Computed values

first transition state in the aqueous oxidation of the Si-H bond of Si(OSiH3)2(SiH3)-H (a cluster model of silicon's native oxide) by peracetic acid with HF, 3 further explicit waters, etchant at 1 mol/L, its parts already together, multistep oxidation; at this point: Si-O forms and H transfer by B3LYP-D4/C-PCM -> Si-H distance (bond to the leaving group) 1.483 Å, magnitude of the imaginary frequency 366 cm-1, Si-O distance (forming bond) 2.150 Å, angle between the forming bond and the bond to the leaving group 74 degrees
second transition state in the aqueous oxidation of the Si-H bond of Si(OSiH3)(SiH3)2-H (a cluster model of silicon's native oxide) by H2O2 with NH3, 3 further explicit waters, etchant at 1 mol/L, its parts already together, multistep oxidation; at this point: H-O forms, Si-H breaks, O-O breaks and H transfer by B3LYP-D4/C-PCM -> Si-H distance (bond to the leaving group) 1.629 Å, magnitude of the imaginary frequency 649 cm-1
bimolecular oxidative-addition reaction between Ru(CH$_2$CHCHCH$_2$)(CO)$_2$(g) and SiH$_2$Cl$_2$(g) producing RuH(CH$_2$CHCHCH$_2$)(SiHCl$_2$)(CO)$_2$(g) by ωB97X-D3(BJ) (remark: a species has a lower, rearranged form; the bond is only partly broken in the product) -> Si-H distance (broken bond, in the product) 1.96 Å, Si-H Mayer bond order (broken bond, in the product) 0.28, Ru-H Mayer bond order (new bond in the product) 0.62
intermediate in the aqueous oxidation of the Si-H bond of Si(OH)-H on an edge of a ten-atom cage cut from silicon and capped with H, as on a (100) face (a cluster model of silicon) by ClO⁻, 3 further explicit waters, etchant at 1 mol/L, multistep oxidation; at this point: adduct by B3LYP-D4/C-PCM -> Si-H distance (bond to the leaving group) 1.493 Å
first transition state in the aqueous oxidation of the Si-H bond of Si(OSiH3)(SiH3)2-H (a cluster model of silicon's native oxide) by H2O2 with HCl, 3 further explicit waters, etchant at 1 mol/L, its parts already together, multistep oxidation; at this point: Si-O forms and 2 H transfers by B3LYP-D4/C-PCM -> Si-H distance (bond to the leaving group) 1.498 Å, magnitude of the imaginary frequency 181 cm-1, Si-O distance (forming bond) 1.969 Å, angle between the forming bond and the bond to the leaving group 79 degrees
third transition state in the aqueous oxidation of the Si-H bond of Si(SiH3)(SnH3)(OH)-H (a cluster model of SiGeSn) by peracetic acid, 3 further explicit waters, etchant at 1 mol/L, multistep oxidation; at this point: H-O forms, Si-H breaks, O-O breaks and 3 H transfers by B3LYP-D4/C-PCM -> Si-H distance (bond to the leaving group) 1.586 Å, magnitude of the imaginary frequency 590 cm-1
protonolysis reaction SiH$_3$CH$_3$(g) + H$_2$(g) → SiH$_4$(g) + CH$_4$(g) by ωB97X-D3(BJ) -> Si-H distance (new bond in the first product) 1.48 Å, Si-H Mayer bond order (new bond in the first product) 0.96, Hirshfeld charge on the Si in the first product 0.29 e, H-C distance (new bond in the second product) 1.10 Å, H-C Mayer bond order (new bond in the second product) 1.00
the intermediate in the aqueous oxidation of the Si-H bond of Si(OH)3-H by H2O2 with HCl, 3 further explicit waters, etchant at 1 mol/L, its parts already together, multistep oxidation; at this point: adduct by B3LYP-D4/C-PCM -> Si-H distance (bond to the leaving group) 1.476 Å
intermediate in the aqueous cleavage of the Si-H bond of SiH2(SiH3)-H (a cluster model of silicon) by OH⁻ with N(CH3)4⁺, 3 further explicit waters, etchant at 1 mol/L, its parts already together, associative path; at this point: adduct by B3LYP-D4/C-PCM -> Si-H distance (bond to the leaving group) 1.585 Å, Si-O distance (new bond) 1.908 Å, angle between the new bond and the bond to the leaving group 177 degrees
intermediate in the aqueous cleavage of the Si-H bond of SiH(SiH3)2-H (a cluster model of silicon) by water, 6 further explicit waters, in pure water, associative path; at this point: adduct by B3LYP-D4/C-PCM -> Si-H distance (bond to the leaving group) 1.623 Å, Si-O distance (new bond) 1.888 Å, angle between the new bond and the bond to the leaving group 177 degrees
second intermediate in the aqueous oxidation of the Si-H bond of SiF3-H by ClO⁻, 3 further explicit waters, etchant at 1 mol/L, multistep oxidation; at this point: adduct by B3LYP-D4/C-PCM -> Si-H distance (bond to the leaving group) 1.486 Å
first transition state in the aqueous cleavage of the Si-H bond of SiH2(OH)-H by F⁻, 3 further explicit waters, etchant at 1 mol/L, associative path; at this point: Si-F forms by B3LYP-D4/C-PCM -> Si-H distance (bond to the leaving group) 1.512 Å, magnitude of the imaginary frequency 95 cm-1, Si-F distance (forming bond) 2.228 Å, angle between the forming bond and the bond to the leaving group 179 degrees